First-principles data

Task: estimate the vdW-DF-cx result for a neutral Ga-site vacancy (site 1 of 2) in Ga2AlAs3 [P21] (24-atom cell, from the pure elements) (remark: doubtful: it includes the strain energy of another functional's geometry).
Answer: ΔEf 3.09 eV

Q: What does GFN1-xTB (tight binding) give for Si7C [P-43m]?
A: The atomic volume is 18.9 Å³ per atom.